## La₆GeSe₅ [C2/m]
r2SCAN results
density of states within about 0.4 eV of the Fermi level: 0.493 states/eV per atom

## ErAuSn(101̄0) surface [P6₃mc], 4.0 Å film
PBEsol results
mean distance to the nearest neighbour: 2.802 Å
distance between the film's outermost nuclei: 3.368 Å
shortest distance between two atoms: 2.691 Å